Computed values

cubic ordered LiCl0.75Br0.25 (space group Pm-3m); GGA-PBEsol; calculated widest gap near the Fermi level 5.908 eV; calculated gap between filled and empty levels 5.908 eV
PtNb4Ta5, (110)-oriented film, thickness ≈ 9 Å, indexed as {110} in the underlying cubic cell, Hf substituted for the outermost Nb; HSE06; density of states within about 0.2 eV of the Fermi level 0.943 states/eV per atom
monoclinic CaOCl (space group C2/m), atomically thin sheet, 3L; rVV10; electron affinity 4.9 eV
Pt4AuSn (space group P21/m); SevenNet-l3i5 (machine-learned potential) (remark: without LO-TO splitting); highest zone-center phonon frequency 153 cm⁻¹
tetragonal NiCrSrP2 (space group I-4m2); GGA-PBEsol (remark: without LO-TO splitting); highest zone-center phonon frequency 423 cm⁻¹
orthorhombic BiMg2SbN4 (space group Pmn2_1); r²SCAN; mean electron effective mass 0.59 electron masses
tetragonal CuCa2N2 (space group I4/mmm); optB88-vdW; density of states within about 0.4 eV of the Fermi level 0.612 states/eV per atom
FeSb2 (space group Pnnm), (010) surface, 6.4 Å film; GGA-PBEsol; calculated band gap 0.0 eV [lab value: bulk FeSb2 (Pnnm): band gap = 0.05 eV]
Nb3Ge2 (space group P4/mbm); GGA-PBEsol; lowest optical phonon at the zone centre (negative if imaginary) 77.73 cm⁻¹
orthorhombic Fe8ReCo7 (space group Cmmm), intermediate pair; r2SCAN+rVV10; density of states within about 0.4 eV of the Fermi level 0.468 states/eV per atom; spin polarisation near the Fermi level -24.90 %; net spin moment of the cell 73.45 μB; largest spin moment on one atom 3.161 μB
cubic CoMn2Ge (space group F-43m), Bi_{Co} center, 1 of 8 replaced; MS-B86bl (remark: doubtful: it includes the strain energy of another functional's geometry); substitution energy 2.0 eV
tetragonal Ga2YLa (space group P4/mmm), (110) surface, 5.1 Å thin film; HSE06; density of states within about 0.2 eV of the Fermi level 0.565 states/eV per atom
monoclinic Ni2CoFeB2 (space group Cm), Mn_{Co} center, 1 of 6 replaced; r²SCAN; density of states within about 0.4 eV of the Fermi level 0.638 states/eV per atom; spin polarisation near the Fermi level -56.57 %; net spin moment of the cell 28.09 μB; largest spin moment on one atom 3.016 μB
HfRhPdSn (space group F-43m), (110) surface, 9.2 Å film; r²SCAN; work function 4.2 eV
monoclinic PdTa2Se6 (space group C2/m), Hf_{Ta} center, 1 of 6 replaced; vdW-DF2 (remark: doubtful: it includes the strain energy of another functional's geometry); substitution energy -1.4 eV
cubic FeBaO3 (space group Pm-3m), Cs_{Ba} center, 1 of 8 replaced; BEEF-vdW (remark: doubtful: it includes the strain energy of another functional's geometry); substitution energy 5.7 eV
SrAgP (space group P63/mmc), (11-20) surface, 8.7 Å film; EV93; electron affinity 2.6 eV
tetragonal PtMo (space group P4/mmm), (101) surface, 6.8 Å thin film; MACE-MPA-0 (machine-learned potential); surface energy 1.9 J/m²
tetragonal Al2MgGeN4 (space group I-42m), (100) surface, 6.8 Å thin film; HSE06; calculated smallest direct gap 0.617 eV
Pt3Te8 (space group R-3), (0001) surface, 10.8 Å film; HSE06; density of states within about 0.2 eV of the Fermi level 0.323 states/eV per atom
monoclinic Bi2FeF8 (space group C2/m); HLE16; calculated band gap 0.9 eV
tetragonal AuKTe2 (space group P4/mbm), (100) surface, 16.1 Å thin film; HSE06; calculated smallest direct gap 1.630 eV
chalcopyrite ZnGeP2 (space group I-42d); GGA-PBEsol; shear modulus (Hill average) 51.30 GPa; Young's modulus (Hill average) 127.7 GPa; elastic constant C11 130.6 GPa; elastic constant C12 59.05 GPa; elastic constant C13 60.16 GPa; elastic constant C33 130.2 GPa
tetragonal Ir2Hf2Ca (space group I4/mmm); r2SCAN+SOC; formation energy -0.8 eV per atom